diamond cubic Si in Fd-3m, cubic, pair made of substitutional As and N at an interstitial site, Cs-symmetric defect, net charge 0; r²SCAN; ⟨d(N–Si)⟩ (defect N, 2 neighbors, 64-site cell, 1 k-point): 1.718 Å; net spin magnetic moment: 0 μ_B